| compound | space group | method | nearest-neighbour bond length d(Nb–Re) [angstrom] | nearest-neighbour bond length d(Hf–Re) [angstrom] |
|---|---|---|---|---|
| HfNb2Re3 | P4/mmm, tetragonal | r²SCAN | 2.74 | 2.83 |